1. pristine Mo(110), MoCl5 adsorbed on a full inhibitor layer of 2,2,6,6-tetramethyl-3,5-heptanedione (enol) (bound by Hthd → C11H19O2* + ½ H2; 1.3 per nm²), cell footprint 1.54 nm²: transition-state theory on r²SCAN+rVV10 (remark: not checked against measurements; with estimated vibrations) Arrhenius desorption activation energy of the intact molecule at 400 °C 6.10 eV, log10(A_des / s⁻¹) for molecular desorption at 400 °C 18.1, log10 of the molecular desorption rate constant in s⁻¹ at 250 °C -40.7, log10 of the molecular desorption rate constant in s⁻¹ at 400 °C -27.6, log10 of the molecular desorption rate constant in s⁻¹ at 550 °C -19.3
2. amorphous Si2N2O with 1.7 NH2, 3.4 OH and 3.4 NH per nm², reaction O-H* + PH2(tBu) → O-PH(tBu)* + H2 (PH2(tBu) = (tert-butyl)phosphine), 1.18 nm² cell, gas at 10 Pa: transition-state theory on optB88-vdW//r²SCAN+rVV10 (remark: r2SCAN+rVV10 missed its lab check on sticking probabilities; its edge-sharing tetrahedra may be unusually reactive; one patch of a glass that a learned potential made; the slab has a lower form; with estimated vibrations) log10 of net reaction events per site per second at 150 °C, disregarding competing reactions -22.1, log10 of net reaction events per site per second at 250 °C, disregarding competing reactions -18.0, log10 of net reaction events per site per second at 350 °C, disregarding competing reactions -15.2, log10 of net reaction events per site per second at 450 °C, disregarding competing reactions -13.1